Computed values

1. MgHfSn2 (R-3m), (10-10) surface, 8.6 Å film: MACE-MPA-0 (machine-learned potential) specific surface energy 0.80 J/m²
2. CdSiN₂ (Pna2₁): hybrid DFT (HSE06) calculated lowest direct band-gap energy E_dir 3.378 eV
3. chalcopyrite-type CuPN₂, rhenium-for-phosphorus substitution (Re(P)), 1 of 10 replaced: DFT-PBEsol (remark: doubtful: two programs disagree under PBEsol) substitution energy E_sub 2.59 eV
4. SnGe₄S₄Te (R3m), (112̄0) face, 7.8 Å thick layer: TM (remark: doubtful: it includes the strain energy of another functional's geometry) specific surface energy 0.22 J/m²